DFT results

When the As 3d core level of CaMg2As2 (P-3m1) (reference: arsenic, in space group 166) is calculated with r2SCAN meta-GGA, the binding energy E$_B$ (E$_{VBM}$ = 0) is 39.65 eV, the core-level shift is -2.05 eV, the initial-state contribution to the core-level shift is -2.63 eV and the core-hole screening contribution to the binding energy shift is 0.58 eV.
When the Fe 2p3/2 core level of BaFe2S3 (Pm) is calculated with HSE06 hybrid DFT, the binding energy E$_B$ (E$_{VBM}$ = 0) is 705.26 eV.
We ran HSE06 hybrid DFT on the Zn 2p3/2 XPS peak of hexagonal BaZn(BO$_3$)F (P-6) and found that its binding energy E$_B$ (E$_{VBM}$ = 0) is 1016.52 eV.
When the Ga 2p XPS peak of trigonal Ag$_2$GaAlO$_4$ (P-3m1) (reference: gallium, in space group 64) is calculated with r2SCAN meta-GGA, the binding energy E$_B$ (E$_{VBM}$ = 0) is 1115.86 eV, the core-level shift is -0.54 eV, the initial-state contribution to the core-level shift is -2.45 eV and the core-hole screening contribution to the binding energy shift is 1.91 eV.
When the O 1s XPS peak of monoclinic Ag$_2$CO$_3$ (reference: IrO2, in space group 136) is calculated with r2SCAN meta-GGA, the binding energy E$_B$ (E$_{VBM}$ = 0) is 530.93 eV, the core-level shift is 0.93 eV, the initial-state contribution to the core-level shift is -0.97 eV and the core-hole screening contribution to the binding energy shift is 1.90 eV.
When the Sr 3d XPS peak of monoclinic SrNb$_2$O$_6$ (C2/m) (reference: strontium, in space group 225) is calculated with r2SCAN meta-GGA, the binding energy E$_B$ (E$_{VBM}$ = 0) is 130.51 eV, the core-level shift is -3.69 eV, the initial-state contribution to the core-level shift is -5.59 eV and the core-hole screening contribution to the binding energy shift is 1.90 eV.
We ran HSE06 hybrid DFT on the O 1s XPS peak of rhombohedral Ta$_2$W$_2$O$_{11}$ (R-3m) and found that its binding energy E$_B$ (E$_{VBM}$ = 0) is 526.69 eV.
When the O 1s XPS peak of gadolinium aluminum garnet (Gd$_3$Al$_5$O$_{12}$) is calculated with HSE06 hybrid DFT, the binding energy E$_B$ (E$_{VBM}$ = 0) is 526.55 eV.